DFT results

1. molybdenum substituted for aluminum at the coincidence-site-lattice (CSL) interface of Al3Sc(111) and Ru(0001), interfacial solute density of one atom per 0.87 nm², 3:13 surface cells in coincidence at 16.1°, ruthenium layer strained by 2.7% and 2.7%: r2SCAN (remark: not checked against measurements; an idealized interface, with no sites tried inside the Ru; the conductor would break within itself first) E_FS^seg, bulk Al3Sc substitutional site to Al3Sc fracture surface (negative if bound) 0.12 eV
2. Si substituting for Sc at the coincidence interface of Al3Sc(111) with Si-terminated 3C-SiC(111), area per solute 1.16 nm², supercell with 4:13 surface cells, rotation angle 13.9°, in-plane strains in SiC of 4.1% and 4.1%: r2SCAN (remark: not checked against measurements; an idealized interface, with no sites tried inside the SiC; the conductor would break within itself first) E_FS^seg, bulk Al3Sc substitutional site to Al3Sc fracture surface (negative if bound) -1.04 eV